DFT results

triclinic As1 Ga4 In2 N2 Sb3 (P1, no. 1); r2SCAN; atomic volume: 22.6 Å3/atom
rhombohedral C2 Si1 Ti1 (R3m, no. 160), -1% biaxial strain in the (0001) plane; PBEsol (remark: without LO-TO splitting); highest optical phonon frequency at Γ: 820 cm^-1